{"formula": "NbMoTi₆", "sg": "No. 123", "xc": "r²SCAN", "remark": "doubtful: the cell is unstable against strain in DFT", "bulk modulus [GPa]": 136}